Simulation summary

| Crystal | System | Method | Remark | Optical transition level for charge -2 → -1 above EV of 4H-SiC [eV] | Franck-Condon shift in the final state of the -2 → -1 charge transition [eV] | Mass-weighted distortion ΔQ (-1/-2) [amu^½ Å] |
|---|---|---|---|---|---|---|
| a C vacancy near the interface of SiO2 on 4H-SiC(1-100) | 0.2 Å into the 4H-SiC from interface 1, at a site bonded to 1 O + 3 Si | HSE06 | one site in one model; one charge is only metastable; the defect moves or rebonds away from this site; its rebonding leaves an atom further out short of a bond; not converged with the cell's size; this method missed its lab check | 3.09 | 0.66 | 1.7 |